isolated K atom on substrate-free 1H-WS2 single layer with a through-thickness S divacancy, one S atom missing from each face at the same lateral site by HSE06+rVV10 on r2SCAN+rVV10 geometries (remark: not checked against measurements) → out-of-plane migration barrier through the layer from the landing site 9.05 eV